First-principles data

Calculations on NiCu$_4$Sn (F$\bar{4}$3m, #216) with HSE06 hybrid DFT (remark: without LO-TO splitting) yield a highest phonon wavenumber at q = 0 (without LO–TO splitting) of 344 cm⁻¹. With DFT (PBEsol), we obtain for Rb$_2$K$_2$BeAsP (R3m, #160) (uniaxial strain ∥ [11$\bar{2}$0]: -1%) (remark: without LO-TO splitting) a highest phonon wavenumber at q = 0 (without LO–TO splitting) of 823 cm⁻¹.